DFT results

[HSE06] RbBe₄P₃ (P4/mmm): calculated minimum vertical gap between the valence and conduction bands = 1.61 eV, calculated energy gap including spin-orbit interaction = 1.35 eV